DFT results

| Crystal | Space group | Functional | Calculated smallest direct gap [eV] |
|---|---|---|---|
| orthorhombic Cu2SiO3 | Cmc2_1, orthorhombic | DFT-PBEsol | 1.357 |